Simulation summary

[SevenNet-l3i5 (machine-learned potential)] tetragonal MnFePd2 [I4/mmm] (remark: not the ground state): Voigt–Reuss–Hill shear modulus = 51.07 GPa, Young's modulus (Voigt–Reuss–Hill average) = 138.8 GPa, second-order elastic constant C11 = 192.6 GPa, second-order elastic constant C12 = 115.8 GPa, second-order elastic constant C13 = 174.8 GPa, second-order elastic constant C33 = 284.7 GPa
[DFT (PBEsol)] anatase (TiO2): total (electronic + ionic) dielectric constant = 48.6; vs expt.: static permittivity 31 (anatase)
[DFT (PBEsol)] tetragonal Zr8FeCoZn2 [I4/mmm]: bulk elastic modulus = 118 GPa
[HSE06+D3] monoclinic In3GaTeSe2S [P2/m], +2.25% shear strain between [100] and [010]: theoretical smallest direct gap = 1.190 eV, elastic strain energy = 1.146 meV atom⁻¹, shearing stress = 0.553 GPa
[hybrid DFT (HSE06)] ZrTiO4 [P-421m], +2% uniaxial strain along [001] (remark: doubtful): electron band mass = 1.24 m0
[LDA+U] trigonal RbFeO6I [P312], at 5 GPa (remark: doubtful: it relaxed to a cell whose proportions differ from the given one's by over 8%): net magnetization = 0.44 μB per atom
[SevenNet-l3i5 (machine-learned potential)] MoNi5 [P-62m], at 20 GPa: volume = 10.6 A^3/atom
[DFT (r2SCAN)] trigonal Hf2CoCu3Al2 [P3m1], +1.6% uniaxial strain along [11-20]: volume = 14.9 A^3/atom